SevenNet-l3i5 (machine-learned potential) predicts that monoclinic MgPbSn$_4$Se$_6$ [P2/m] (shear strain of +3.6% between the [001] and [010] directions) has a minimum optical phonon frequency ω$_{min}$ at the Γ point (imaginary modes negative) of -40.09 1/cm.
PBEsol gives triclinic Ba$_2$Ga$_2$TaNbO$_{10}$ [P$\bar{1}$] (+2.4% biaxial (001) strain at constant perpendicular cell length) a minimum optical phonon frequency ω$_{min}$ at the Γ point (imaginary modes negative) of 61.77 1/cm, an average ε$_∞$ of 4.526 and a long-wavelength index of refraction (isotropic average) of 2.127.
HSE06 predicts that orthorhombic Sr$_3$AsSb [Pmmn] has a volume of 35.7 Å³/atom.
HSE06 predicts that trigonal ZrW$_5$N$_6$ [P$\bar{3}$m1] has a D(E) averaged from about 0.4 eV below to about 0.4 eV above E$_F$ of 0.409 states/eV per atom.
HSEsol+SOC gives hexagonal Ca$_2$PdAgP$_2$ [P$\bar{6}$m2] (constrained to the Ca$_2$PdCuP$_2$ lattice) a D(E) averaged from about 0.2 eV below to about 0.2 eV above E$_F$ of 0.138 states/eV per atom.
PET-OMat-S (machine-learned potential) predicts that WMn2Pt [P4/mmm] (+1.6% uniaxial strain along [110], other dimensions held) (remark: without LO-TO splitting) has a highest phonon wavenumber at q = 0 (without LO–TO splitting) of 238 1/cm.
r2SCAN+SOC predicts that CdAu2Al [Cm] has a D(E) averaged from about 0.2 eV below to about 0.2 eV above E$_F$ of 0.238 states/eV per atom and a mean Fermi velocity ⟨v$_F$⟩ of 10.62 10⁵ m/s.
r2SCAN gives tetragonal LiNaGa$_2$S$_4$ [I$\bar{4}$] (remark: doubtful: two programs disagree under PBEsol) a volume of 21.6 Å³/atom.
MACE-MPA-0 (machine-learned potential) gives cubic CaLaAuIn [F$\bar{4}$3m] a speed of sound (longitudinal, polycrystalline) of 3.237 km s⁻¹, a transverse acoustic velocity v$_T$ in polycrystalline form of 1.608 km s⁻¹ and a Debye characteristic temperature from elastic data of 177.3 K.
PBEsol gives hexagonal Sc$_4$C$_2$SbP [P$\bar{6}$m2] a minimum optical phonon frequency ω$_{min}$ at the Γ point (imaginary modes negative) of 75.67 1/cm.
PBEsol predicts that monoclinic CsKAuP [P2$_1$/m] (remark: doubtful) has an average ε$_∞$ of 7.293 and a long-wavelength index of refraction (isotropic average) of 2.701.
PET-OMat-S (machine-learned potential) predicts that trigonal Pb$_3$Ge$_2$Si [P3m1] has an enthalpy of formation of 0.32 eV per atom.